Computed values

| crystal | functional | remark | ΔE_seg (reference: same defect in bulk TiN, negative = segregation favored) [eV] |
|---|---|---|---|
| diffusion of the N vacancy along the Σ13 (510)[001] symmetric tilt grain boundary in rock-salt TiN | RPBE | not checked against measurements | 0.06 |